Task: estimate the HSE06 result for the (001) surface of AgF3 (Pnma) (8.4 Å film) (remark: doubtful).
Answer: calculated band gap 0.58 eV

Task: estimate the HSE06 result for Zn4Rh4Mg3Li (Cm, No. 8).
Answer: calculated band gap 0.00 eV

Task: estimate the WC result for the (100) surface of Ru2O5 (C2/m) (7.7 Å film).
Answer: density of states within about 0.2 eV of the Fermi level 0.608 states/eV per atom

Task: estimate the PBEsol result for the (010) surface of Pb3S2Te (C2/c) (13.0 Å film).
Answer: surface energy 0.31 J/m2

Q: What does PBEsol give for a Ga dopant on a Hg site (Ga(Hg)) (3-fold site) in Sn2Hg3Cs2S8 (P-1, No. 2) (1 in every 6 substituted)?
A: The lattice constant a is 6.790 Å, the lattice constant b is 7.854 Å, the lattice constant c is 9.247 Å, the mean distance from the doped site to its 3 nearest neighbours is 2.283 Å and the change in volume per atom is -0.611 %.

Q: What does vdW-DF3-opt1 give for the Pd2BaGe(11-20) surface (P63/mmc, No. 194) (slab thickness = 8.8 Å) (remark: doubtful: it includes the strain energy of another functional's geometry)?
A: The surface energy is 1.00 J/m2.

Q: What does r2SCAN give for the neutral O self-interstitial (O(i)) in ZrY6O12 (R-3, No. 148) (38 atoms per supercell)?
A: The largest shift of a host atom is 0.282 Å.

Task: estimate the HSE06 result for a neutral In vacancy in Ba3InSe4Cl (I4/mcm) (36-atom cell).
Answer: calculated widest gap near the Fermi level 1.424 eV, calculated gap between filled and empty levels 1.424 eV, net spin moment of the cell 1 μB and largest spin moment on one atom 0.399 μB

Task: estimate the r2SCAN result for Sn2RhIr3 (Pmn21, No. 31).
Answer: density 15.93 g/cm³, mean distance to the nearest neighbour 2.686 Å, lattice constant a 4.138 Å, lattice constant b 5.635 Å, lattice constant c 8.200 Å and mean distance from Rh to its 13 nearest neighbours 2.886 Å

Q: What does r2SCAN+rVV10 give for a neutral Co-on-Ru antisite in Ti3MoRuCo (P4mm) (24-atom cell)?
A: The density of states within about 0.4 eV of the Fermi level is 0.759 states/eV per atom.

Task: estimate the r2SCAN+D3(BJ) result for a 2D sheet of ordered ReS0.5SeTe0.5 (P-1, No. 2) (1-layer-thick film).
Answer: cleavage energy 0.41 J/m2

Task: estimate the PBEsol result for a Ga dopant on a Co site (Ga(Co)) (next to 4 Al, 4 Co and 4 Ta) in Al3Co3Ta2 (P-4m2, No. 115) (1 in every 12 substituted) (remark: doubtful).
Answer: substitution energy -0.64 eV

Q: What does rVV10 give for CrCo3Te4Br4 (P1)?
A: The formation energy is -0.40 eV/atom.

Task: estimate the r2SCAN result for the NiMo4Ta5(110) surface (P4/mmm, No. 123) (slab thickness = 4.5 Å).
Answer: density of states within about 0.2 eV of the Fermi level 1.035 states/eV per atom

Q: What does r2SCAN give for an Al dopant on a Ni site (Al(Ni)) in ZnNi4U (F-43m, No. 216) (1 in every 16 substituted)?
A: The substitution energy is -0.10 eV.

Q: What does HSE06 give for RhIr3Si4 (Pm, No. 6)?
A: The density of states within about 0.4 eV of the Fermi level is 0.191 states/eV per atom.

Task: estimate the r2SCAN0 result for a Cl dopant on a Br site (Cl(Br)) (site 1 of 5) in Hf2CsBr9 (P2/c, No. 13) (doped with 5.56% chlorine).
Answer: calculated widest gap near the Fermi level 5.272 eV and calculated gap between filled and empty levels 5.272 eV

Task: estimate the vdW-DF2 result for the (110) surface of Ta4NbMo5 (P4/mmm) (9.0 Å film) (remark: doubtful).
Answer: density of states within about 0.2 eV of the Fermi level 0.818 states/eV per atom

Task: estimate the HSE12s result for the Ir2TaZr(110) surface (P4/mmm, No. 123) (slab thickness = 6.3 Å) (remark: doubtful: it includes the strain energy of another functional's geometry).
Answer: surface energy 2.47 J/m2

Q: What does r2SCAN+rVV10 give for the In3NiPd(10-10) surface (P-3m1, No. 164) (slab thickness = 11.5 Å)?
A: The density of states within about 0.2 eV of the Fermi level is 0.443 states/eV per atom.

Task: estimate the SevenNet-l3i5 (machine-learned potential) result for the scheelite cerium niobate(001) surface (slab thickness = 5.6 Å).
Answer: surface energy 0.61 J/m2

Task: estimate the r2SCAN+rVV10 result for the (001) surface of Mg2YNi (Cmcm) (12.3 Å film).
Answer: density of states within about 0.2 eV of the Fermi level 0.522 states/eV per atom

Q: What does HSE06 give for neutral Ti on the Sb site (Ti(Sb)) in Cu2TiSb (P4/mmm, No. 123) (32-atom simulation cell, with respect to the elemental phases) (remark: doubtful: it includes the strain energy of another functional's geometry)?
A: The formation energy is 1.75 eV.

Q: What does r2SCAN give for neutral Al on the Sb site (Al(Sb)) (site 2 of 2) in ordered AlP0.4Sb0.6 (I-4m2, No. 119) (50-atom simulation cell, with respect to the elemental phases)?
A: The formation energy is 2.77 eV.

Task: estimate the LDA result for a sheet of SnSSe (C2/c) (3 layers) (remark: doubtful).
Answer: mean electron effective mass 0.37 m_e

Q: What does PBEsol give for copper germanide (P63/mmc, No. 194)?
A: The density of states within about 0.4 eV of the Fermi level is 0.271 states/eV per atom.

Q: What does HSE06 give for a 2D sheet of AlCrSe3 (Cmc21, No. 36) (2-layer stack)?
A: The electron affinity is 4.95 eV.

Task: estimate the r2SCAN result for ordered Rb0.5K0.5ClF6 (R-3, No. 148).
Answer: hole mass (harmonic mean over directions) 5.762 m_e and energy of mixing from KClF6 and RbClF6 in the R-3 structure 0.968 meV/atom

Q: What does HISS give for Ni4Ti3As4 (I-42m, No. 121)?
A: The calculated widest gap near the Fermi level is 1.112 eV and the calculated gap between filled and empty levels is 1.112 eV.

Task: estimate the r2SCAN+D4+SOC result for an As dopant on a N site (As(N)) (site 3 of 4) in Al3Ga2N4P (R3m, No. 160) (1 in every 12 substituted).
Answer: substitution energy 2.50 eV

Q: What does PBEsol give for NiPdCo6 (P3m1, No. 156)?
A: The elastic constant C13 is 133.2 GPa, the elastic constant C33 is 417.9 GPa, the elastic constant C44 is 88.77 GPa, the largest spin moment on one atom is 1.798 μB, the Poisson's ratio (Hill average) is 0.305 and the longitudinal speed of sound in a polycrystal is 6.144 km/s.

Q: What does HSE06 give for the (010) surface of RbO3 (P21/c) (11.3 Å film)?
A: The calculated smallest direct gap is 0.584 eV.